PET-OMAD-S (machine-learned potential) gives Ba₂P in #227 a lowest zone-center optical phonon frequency (negative if imaginary) of 34.41 cm^-1. DFT-r2SCAN gives the (0 1 0) surface plane of AsBiRu in #14 (t_film = 9.7 Å) a ⟨dNN⟩ of 2.472 Å, a slab thickness d between the centres of the outermost atoms of 8.507 Å and a shortest interatomic distance of 2.340 Å.